Calculated properties

At the HSE06 level, the ZnCd5Te6 (10-10) surface (space group P31m) (film 13.6 angstroms in thickness) shows a CBM depth below vacuum of 3.61 eV. At the LDA level, KCNSe (space group P21/c) (remark: doubtful: it includes the strain energy of another functional's geometry) shows a ΔHf of -0.28 eV/atom.